DFT results

Task: estimate the DFT-r2SCAN result for Al2CuIr2CrZr2 [P-4m2, #115].
Answer: calculated Eg (with SOC) 0.00 eV

Q: What does DFT-r2SCAN give for Ti3Fe2Ag [P4/mmm]?
A: The atomic volume is 14.7 Å3/atom.